Simulation summary

[DFT (r2SCAN)] Fe17Ni12 (I-43m): largest atomic moment = 3.15 μB, magnetisation = 2.02 T, size of the spin polarisation at Fermi level = 63 %, lead of parallel spins over the best other order = 32 meV per magnetic atom